Simulation summary

- layer-ordered Sc-substituted GaN (layered hexagonal, no buckling allowed, 41.7 cation% Sc in total, all in alternate basal planes), fully relaxed Ga28Sc20N48 supercell: DFT (PBEsol) cell parameter a 3.503 Å, unit-cell edge c 4.477 Å